Simulation summary

GGA-PBE predicts that TiWRh₄ intermetallic (F-43m) has a density of states within about 0.2 eV of the Fermi level of 1.563 states/eV per atom. rVV10 gives simple cubic Bi (Pm-3m) a density of states within about 0.2 eV of the Fermi level of 0.604 states/eV per atom and a mean Fermi velocity of 15.66 10⁵ m/s. GGA-PBEsol predicts that the iridium platinum nickel silicide IrPt₂NiSi₄ (Pm) has a density of states within about 0.2 eV of the Fermi level of 0.246 states/eV per atom. SCAN predicts that Ti2Ru3RhAl2 (P4/mmm) (+1% biaxial strain in the (001) plane) has a density of states within about 0.2 eV of the Fermi level of 0.316 states/eV per atom. GGA-PBEsol gives Hf₂ZrCN (R3m) a density of states within about 0.2 eV of the Fermi level of 0.719 states/eV per atom. DFT-LDA predicts that the cobalt palladium silicide CoPd₂Si₆ (Immm) has a density of states within about 0.2 eV of the Fermi level of 0.242 states/eV per atom. GGA-PBEsol gives TaRuCo₂ intermetallic (P4/mmm) a density of states within about 0.2 eV of the Fermi level of 1.070 states/eV per atom and a mean Fermi velocity of 3.133 10⁵ m/s. PBE+D3(BJ) gives ordered FeSe₀.₅Te₀.₅ (P4/nmm) (uniaxial [110] strain of +3%) a density of states within about 0.2 eV of the Fermi level of 0.749 states/eV per atom, a spin polarisation near the Fermi level of 19.63 %, a largest spin moment on one atom of 1.886 μB, an energy relative to the unstrained cell of 6.871 meV/atom and a uniaxial stress, positive in tension of 3.769 GPa.